Calculated properties

LiAsO2 (space group P4/nmm, tetragonal) by DFT-r2SCAN -> volume per atom 11.2 A^3/atom
Cd4ZnSe5 (space group I-4, tetragonal) by SCAN+rVV10 -> directionally averaged hole effective mass (harmonic mean) 0.214 m_e